Calculated properties

With r²SCAN on HSE06 geometries, we obtain for Ta on a lattice site in Si (charge 0, spin 1/2, about D2d symmetry) a total net spin on silicon atoms of 0.34 electrons and a total net spin on tantalum atoms of 0.66 electrons.